Calculated properties

We ran r2SCAN on a random solid solution of Cu2CdSnSe0.417S3.583 (space group I-42m, #121) and found that its mixing energy is 1.8 meV/atom, its interaction parameter is 0.039 eV per shared site, its density is 4.88 g/cm³ and its volume above Vegard's law is 0.0 %. When Cu vacancy in La3CuGeS7 (space group P63) (in the growth that favours it most) is calculated with r2SCAN with HSE06 band edges, the formation energy with Fermi level in mid gap is -0.12 eV.